First-principles data

DFT (r2SCAN) run on NiAl [Pm-3m], interstitial I, another low site, I takes a site of Al and pushes that atom out, I next to 8 Ni and 7 Al, one Al atom moved from its own site to a site of Ni, host Ni displaced off the lattice sites, 0.19 Å from the nearest ideal Al site finished: d_min(I-Ni) = 2.50 angstrom, d_min(I-Al) = 2.85 angstrom, distance from I to the nearest Ni vacancy = 2.4 angstrom